DFT results

## Ag5Al in P-62m, (10-10) surface, 17.1 Å film
HSE06 results
density of electronic states g(E) within roughly 0.2 eV on either side of the Fermi level: 0.240 states/eV per atom

## Sr2PdGa10 in I4/mmm, (101) surface, 4.3 Å film
HSE06 results
density of electronic states g(E) within roughly 0.2 eV on either side of the Fermi level: 0.345 states/eV per atom

## Hf2IrSi2 (hafnium iridium silicide), (100)-cut slab, approximately 8 Å thick, indexed in the ordered unit cell, with Ni on the outermost Ir sites
HSE06 results
density of electronic states g(E) within roughly 0.2 eV on either side of the Fermi level: 0.556 states/eV per atom

## Pt2Ag5 intermetallic in C2/m, (100)-oriented surface, 8.9 Å thick film
PBEsol results
remark: doubtful
density of electronic states g(E) within roughly 0.2 eV on either side of the Fermi level: 0.316 states/eV per atom

## Sc4ZrRu5 intermetallic in P4/mmm, (101)-oriented surface, 12.5 Å thick film
r²SCAN+rVV10 results
density of electronic states g(E) within roughly 0.2 eV on either side of the Fermi level: 0.762 states/eV per atom

## ScZrIn intermetallic in I4mm, (100)-oriented surface, 6.6 Å thick film
PBEsol results
density of electronic states g(E) within roughly 0.2 eV on either side of the Fermi level: 1.398 states/eV per atom

## RhSn4 intermetallic in I41/acd, (110)-oriented surface, 6.6 Å thick film
HSE03 results
density of electronic states g(E) within roughly 0.2 eV on either side of the Fermi level: 0.493 states/eV per atom

## Fe2Co2PtNi in P-3m1, (10-10) surface, 14.0 Å film
HSE06 results
remark: doubtful: the cells may be in different spin or electronic states, so their differences needn't come from the stated change
density of electronic states g(E) within roughly 0.2 eV on either side of the Fermi level: 0.185 states/eV per atom
degree of spin polarisation around EF: 41.73 %

## SrAgCu intermetallic in I-4m2, (100)-oriented surface, 6.4 Å thick film
PBEsol results
density of electronic states g(E) within roughly 0.2 eV on either side of the Fermi level: 0.478 states/eV per atom

## Nb2Pd intermetallic in Fmmm, (100)-oriented surface, 3.6 Å thick film
HISS+SOC results
density of electronic states g(E) within roughly 0.2 eV on either side of the Fermi level: 0.755 states/eV per atom

## Zr4CoPd in P4/mcc, (101) surface, 4.1 Å film
LDA results
density of electronic states g(E) within roughly 0.2 eV on either side of the Fermi level: 1.255 states/eV per atom

## MgLaNi2P2 in P-3m1, (11-20) surface, 4.0 Å film
PBEsol results
density of electronic states g(E) within roughly 0.2 eV on either side of the Fermi level: 0.595 states/eV per atom